bare TiN(100), reaction [C4H10N]* + MoCl5 → Cl* + [C4H10N]MoCl4 at a full inhibitor layer of butylamine (bound by BuNH2 → C4H10N* + ½ H2; 5.6 per nm²), 1.78 nm² cell, gas at 10 Pa by transition-state theory on rev-vdW-DF2//r2SCAN+rVV10 (remark: not checked against measurements; from a constrained structure, not a true saddle; in the adsorbed product the ligand only bridges to the surface; the adsorbed precursor is ionized, so this holds only at about one per cell; the separated products may be too high; the top may be a constrained point on the way into the layer; with estimated vibrations) -> log10(r_net / s⁻¹) per site at 250 °C, competing reactions neglected 0.1, log10(r_net / s⁻¹) per site at 400 °C, competing reactions neglected -0.2, log10(r_net / s⁻¹) per site at 550 °C, competing reactions neglected -0.3
Si, Au on a lattice site, +1 charge state, excluding phonon scattering by free carriers by r2SCAN + T-matrix and Boltzmann transport (remark: this method missed its lab check on dopants that give free carriers; rough, as its electronic state depends on the k-points; rough, as an atom is too loosely held to be harmonic; sensitive to a small gap between the defect's levels) -> κ_L at room temperature with 1 × 10¹⁷ defects/cm³ 149 W/m-K, lattice thermal conductivity at room temperature for a defect concentration of 1 × 10¹⁸ cm⁻³ 124 W/m-K, phononic thermal conductivity at room temperature with 1 × 10¹⁹ defects per cubic centimetre 79.4 W/m-K, phonon thermal conductivity at room temperature and a defect density of 1 × 10²⁰ cm⁻³ 27.2 W/m-K, κ_ph (T = 300 K, n_def = 1 × 10²¹ cm⁻³) 4.94 W/m-K
thermal ALD of IrAl on Al/Ir-terminated IrAl(110) from IrF6, then Al(N(CH3)2)3, then H2, doses: 10 Pa for 2 s then 100 Pa for 10 s then 100 Pa for 10 s, with 5 s purges by a mean-field microkinetic model on r2SCAN+rVV10//rev-vdW-DF2 (worse than guessing on published processes) (remark: this model missed its lab check; saturation is unsure, as dense layers rebuild the surface; self-limited growth, off the film's composition) -> net GPC (Al, 400 °C) 0.21 atoms/nm², net GPC (Ir, 400 °C) 2.8 atoms/nm²
InP(100)-(2×2), ending in P dimers with one H each by PBEsol ΔSCF on r2SCAN+rVV10 geometries (remark: its lab check passed, but had no case like this; its calibration, in a metal, may not carry over) -> interior In 3d5/2 XPS peak position (ca. 6 Å deep) on a vacuum-referenced binding-energy scale calibrated with one measured line 448.87 eV
an isolated pair of neutral Pd and Ag atoms, lowest electronic state found, positive if the Ag end is positive by scalar-relativistic r2SCAN -> dipole moment μ at an interatomic distance of 0.35 Å -0.20 D, dipole moment μ at an interatomic distance of 0.4 Å -0.56 D, dipole moment μ at an interatomic distance of 0.45 Å -0.48 D, dipole moment μ at an interatomic distance of 0.5 Å -0.65 D, dipole moment μ at an interatomic distance of 0.6 Å -0.67 D, dipole moment μ at an interatomic distance of 0.7 Å -0.50 D
an adlayer of atomic P on Co/Si-terminated CoSi2(110), 1.21 nm² cell by optB88-vdW//rev-vdW-DF2 (remark: not checked against measurements; the surface itself rearranges) -> average formation energy per adsorbate at a coverage of 16.5 nm⁻², relative to gas-phase PH3 and H2 -0.37 eV
rs-AlN with 12.5 cation% B, σ = 0, single SQS configuration, Al42B6N48 by DFT-LDA (remark: the same calculation in HSE06 missed its lab check) -> computed band gap E_g (counting any defect levels) 3.16 eV
adsorbed RuO on Ru(0001) with preadsorbed Si at 15.7 atoms/nm², periodic surface cell of 1.02 square nanometres by rev-vdW-DF2 (remark: the layer is metastable) -> sum of net atomic Bader charges over the adsorbate -2.07 e, ΔΦ (after minus before adsorption) -0.18 eV, wavenumber of the stiffest harmonic adsorbate mode 716 cm⁻¹